DFT results

[r2SCAN+D3(BJ)] Mg2ZrTi intermetallic (space group P4mm): formation energy = 0.02 eV per atom
[DFT-r2SCAN] CaSiN2 (space group Pna21): unit cell dimension a = 5.262 Å, b-axis lattice constant = 7.294 Å, unit-cell edge length c = 5.164 Å